Computed values

| Crystal | Method | Remark | Mn-C distance (reacting bond in the first reactant) [Å] | Mn-C Mayer bond order (reacting bond in the first reactant) | Hirshfeld charge on the Mn in the first reactant [e] |
|---|---|---|---|---|---|
| the gas-phase protolysis MnCp2 + CH3SH → Mn(CH3S)Cp + CpH | ωB97X-D3(BJ) | a ground state's spin is unsure | 2.39 | 1.41 | 0.37 |